Calculated properties

## Fe at the coincidence interface of Cu(111) with bcc Ta(110), one solute atom per 0.78 nm², matched at 14:10 surface cells, rotated by 10.2°, Ta strained by 3.1% and -2.7%
r2SCAN results
remark: not checked against measurements; an idealized interface, with no sites tried inside the Ta; the conductor would break within itself first
free-surface segregation energy from a substitutional site in bulk Cu (negative if bound) (solute on the Ta fracture surface): -0.15 eV